First-principles data

We ran r2SCAN meta-GGA on AlGa7N5As3 (P3m1, no. 156) ((0001) in-plane biaxial strain of -3%) and found that its volume is 14.4 Å³ per atom.
We ran MACE-MPA-0 (machine-learned potential) on ordered Ba0.5Ca0.5Si2 (C2221, no. 20) and found that its volume is 23.5 Å³ per atom.
When NiCo3Si8 (Pm-3m, no. 221) ((110) in-plane biaxial strain of +3%) is calculated with HSE06 hybrid DFT, the volume is 12.8 Å³ per atom.
We ran PET-OMAD-S (machine-learned potential) on ordered Zr2Al0.5Ga0.5 (I422, no. 97) and found that its volume is 20.0 Å³ per atom.